Simulation summary

AlFe3Co2Ni2 [I4mm] by revPBE (remark: doubtful: it includes the strain energy of another functional's geometry) → energy of mixing from Fe2CoNi and Al2CoNi in the P4/mmm structure -16.45 meV/atom